Crystal	Symmetry	Method	⟨q_Bader⟩(Mn) [e]	⟨q_Bader⟩(Ti) [e]	⟨q_Bader⟩(S) [e]
MnTi2S6	P-3m1	r2SCAN+rVV10	1.35	1.85	-0.84